PBEsol on HSE06 geometries run on elemental silicon (Si), Hᵢ–V(Si), charge 0, spin 1/2, about Cs symmetry, nucleus: Si with 4 Si at 2.35 to 2.36 Å, 5.89 Å from the atom with the most spin (remark: the isotropic part lacks core polarization) finished: isotropic part of the ²⁹Si hyperfine tensor = -14.3 MHz, axial component b of the ²⁹Si hyperfine tensor (A∥ = a + 2b) = -1.81 MHz